Simulation summary

At the BEEF-vdW level, a neutral In vacancy (site 3 of 3) in In3Ga3As4Sb2 [Pm] (24-atom cell, from the pure elements) (remark: doubtful) shows an E_f of 1.86 eV.

According to PET-OMat-S (machine-learned potential), monoclinic ordered Mg₀.₅Zn₀.₅CN₂ [P2/m] has an average volume per atom of 11.1 A^3/atom.

At the HSE06 level, Ge substituting for Se in Ag3NO3Se [R3c] (1 in 4) (remark: doubtful: it includes the strain energy of another functional's geometry) shows an energy of substitution of -0.39 eV.

According to PBEsol, a (010) slab of BiPd₄Pt (about 8 Å thick (on the ordered crystal's own axes), with Zn for the outermost Pd) has a DOS near E_F (about ±0.2 eV) of 0.445 states/eV per atom.

At the r2SCAN+rVV10 level, Cu substituting for Ni in SrNi2Al9 [P6/mmm] (1 in 12) shows a DOS near E_F (about ±0.4 eV) of 0.333 states/eV per atom.

At the SOGGA level, the (010) surface of YGe2NbO6 [Amm2] (12.4 Å film) shows a VBM depth below vacuum of 5.98 eV.

According to optB88-vdW, a Cd atom occupying an Al lattice site (site 1 of 5) in tetragonal Al₇La₂Mg [P4̄m2] (1 in 28) (remark: doubtful: it includes the strain energy of another functional's geometry) has an energy of substitution of 0.01 eV.

At the rev-vdW-DF2 level, triclinic MoNbTaS₅Se [P1] (remark: doubtful: it includes the strain energy of another functional's geometry) shows an E_form of -1.09 eV/atom.

At the HSE06 level, chalcopyrite GaAgSe₂ shows an a of 6.028 angstrom and a unit-cell parameter c of 11.07 angstrom. In experiments on it, a = 5.985, c = 10.9 Å (chalcopyrite, 298 K).

According to rev-vdW-DF2, a 2D sheet of monoclinic MnRhSe₄ [P2/m] (2 layers) (remark: doubtful: this method may have relaxed the cell to another structure than the given one) has an energy of cleavage of 0.49 J m-2.

According to r2SCAN, rhombohedral Pd₄Ti₃ [R3̄] has an a of 11.82 angstrom and a unit-cell parameter c of 5.393 angstrom.

According to r2SCAN, a Eu atom occupying a La lattice site (site 1 of 2) in cubic La₂O₃ [Ia3̄] (1 in 16) has a calculated largest gap near E_F of 2.423 eV and a calculated E_LUMO − E_HOMO of 0.937 eV. Experiment gives La2O3 (C-form, Ia-3) an optical gap of 5.6 eV (film, onset of strong absorption, UV absorption edge).